Simulation summary

## clean (110) surface of tungsten, H2O adsorbed on a full inhibitor layer of trimethylamine (bound by NMe3 → C3H8N* + ½ H2; 3.4 per nm²), 1.48 nm² cell
r²SCAN+rVV10 results
shortest H(molecule)–H(surface) distance: 2.03 Å
net molecular charge in the adsorbed state (Bader partitioning): -0.05 e